We ran hybrid DFT (HSE06) on O1-NiO2 [P-3m1] and found that its calculated electronic band gap is 2.3 eV.
We ran DFT (PBEsol) on the (110) surface of tetragonal Zn₄Ag₄Au [I4/mmm, tetragonal] (12.4 Å thick film) and found that its calculated electronic band gap is 0.0 eV.